DFT results

crystal	space group	case	functional	remark	result
ordered PbS0.75Se0.25	Cmmm, #65	tin substituting for lead (next to 5 S and 1 Se), 1/16 substitution	MACE-MPA-0 (machine-learned potential)	-	substitutional energy 0.32 eV
Ba1 K1 Mo6 Te6	P-6, #174	-	r2SCAN meta-GGA	-	enthalpy of formation -0.67 eV atom⁻¹
BaAu5	P6/mmm	(10-10) surface, 8.0 Å film	rev-vdW-DF2	-	density of electronic states g(E) within roughly 0.2 eV on either side of the Fermi level 0.651 states/eV per atom
Cs2 O3 S1	P-3m1, #164	-	HSE06 hybrid DFT	-	computed electronic band gap 5.51 eV
HfZrTiTe6	Cm	sheet, 2 layers	TASK	-	density of electronic states g(E) within roughly 0.2 eV on either side of the Fermi level 0.220 states/eV per atom
Ge1 Li4 Mg2 Si1	Cmm2, #35	-	r2SCAN meta-GGA	-	a 9.005 Å; unit-cell parameter b 9.007 Å; cell parameter along the c axis 6.368 Å
epsilon-TiO	-	lanthanum substituting for titanium (6-fold site), 1/18 substitution	vdW-DF2	-	density of electronic states g(E) within roughly 0.4 eV on either side of the Fermi level 0.185 states/eV per atom
Hf1 Rh1 Sc1 Zn1(110) slab	P4mm, #99	thickness t = 4.6 Å	r²SCAN+SOC	-	surface energy σ 1.58 J m-2
As6 Ga5 In1	P-4m2, #115	silicon substituting for gallium (site 3 of 3), 1/20 substitution	r2SCAN meta-GGA	-	substitutional energy 1.58 eV
Ag1 Co2 Cu6 Ni6	Fmm2, #42	-	EAM (force field)	-	S-wave velocity of the polycrystalline material 2.447 km s⁻¹; Debye temperature derived from elastic moduli 358.5 K
ordered PbS0.5Se0.5(110) slab	I41/amd, #141	thickness t = 10.6 Å	r2SCAN meta-GGA	-	surface energy σ 0.49 J m-2
CaSnO3	Pnma	S substituting for O (next to 2 Ca and 2 Sn), 1 in 24	HSE06 hybrid DFT	-	substitutional energy 3.71 eV
Ca1 Ga1 Pd6 Sr1	Cm, #8	-	HISS	-	density of electronic states g(E) within roughly 0.4 eV on either side of the Fermi level 0.234 states/eV per atom; energy of mixing ΔE_mix (reference states: Ca2Pd6Ga and Sr2Pd6Ga, both in space group C2/m) 2.619 meV per atom
Ir1 Si1 Ta1	F-43m, #216	osmium substituting for iridium, 1/16 substitution	HSE06 hybrid DFT	-	computed largest E_g near the Fermi energy 1.244 eV; computed HOMO-LUMO gap 0.000 eV
Ga1 Pt1 Zr4(100) slab	I422, #97	thickness t = 13.3 Å	DFT (PBEsol)	-	surface energy σ 2.04 J m-2
YPt2Ge	Pnma	In substituting for Ge, 1 in 8	r²SCAN+SOC	doubtful: it includes the strain energy of another functional's geometry	substitutional energy 0.63 eV
Ba2 Cu1 O4(001) slab	I4/mmm, #139	thickness t = 6.4 Å	HSE06 hybrid DFT	doubtful: it includes the strain energy of another functional's geometry	surface energy σ 0.32 J m-2
Al3 Co2 Ti3	P-62m, #189	-	PET-OMat-S (machine-learned potential)	-	average volume per atom 14.7 Å³/atom
B1 Co2 Fe1(010) slab	Pnma, #62	thickness t = 16.3 Å	HSE06 hybrid DFT	doubtful: it includes the strain energy of another functional's geometry	surface energy σ 2.29 J m-2
F1 H2 K3(100) slab	Immm, #71	thickness t = 5.8 Å	DFT-LDA	doubtful: it includes the strain energy of another functional's geometry	surface energy σ 0.49 J m-2
Al4 Cu3 Ti7	P4mm, #99	tin substituting for aluminum (site 2 of 4), doped with 12.5% tin	r2SCAN meta-GGA	-	density of electronic states g(E) within roughly 0.4 eV on either side of the Fermi level 0.914 states/eV per atom
Mg1 Ni2 O4	Cmcm, #63	tin substituting for nickel, 1/12 substitution	r2SCAN meta-GGA	-	a 2.879 Å; unit-cell parameter b 9.422 Å; cell parameter along the c axis 9.392 Å; mean dopant–neighbour distance over the 6 closest atoms 2.039 Å; per-atom volume change ΔV/V_0 3.275 %
Cu3 O5 Sr2	Cmmm, #65	-	optB88-vdW	-	density of electronic states g(E) within roughly 0.4 eV on either side of the Fermi level 0.272 states/eV per atom
As1 Au1 C2 Ta4	P-6m2, #187	silicon substituting for arsenic, 1/4 substitution	rev-vdW-DF2	doubtful: it includes the strain energy of another functional's geometry	substitutional energy 0.26 eV